DFT results

KNaLu$_{2}$Te$_{4}$ in R$\bar{3}$m was studied in r2SCAN+rVV10, where its formation energy from the elements equals -1.5 eV per atom. RuIrZn2 in R-3m was studied in r2SCAN, where its formation energy from the elements equals -0.1 eV per atom. IrOsO$_{4}$ in Cmmm was studied in r2SCAN, where its formation energy from the elements equals -1.0 eV per atom. Within r2SCAN+U+rVV10, KNaMn$_{2}$O$_{4}$ in C2/m is found to have a formation energy from the elements of -2.0 eV per atom.